rev-vdW-DF2 gives the reaction MoO2* → MoO* + O* on Mo(321) precovered with 16.2 Si per nm² (1.11 nm² cell) (remark: this method missed its lab check on clean surfaces' barriers; the barrier may be far too high, as the path may not begin at the reactant's lowest pose; the saddle has no imaginary mode on a rigid slab) an E_a of the reverse step, with the products adsorbed apart as the reference of 1.52 eV and a ΔE_TS relative to the clean surface (gas-phase reference for both) of 2.18 eV.